Calculated properties

PET-MAD-S 1.6 (machine-learned potential) gives MgCN2 (R-3m) a mean phonon thermal conductivity κph at a temperature of 300 K of 23.82 W m-1 K-1, a lattice thermal conductivity perpendicular to the c axis at 300 K of 22.63 W m-1 K-1, a lattice thermal conductivity κL along c at 300 K of 26.20 W m-1 K-1 and a mean κ_lat of the monoisotopic crystal at T = 300 K of 24.69 W m-1 K-1.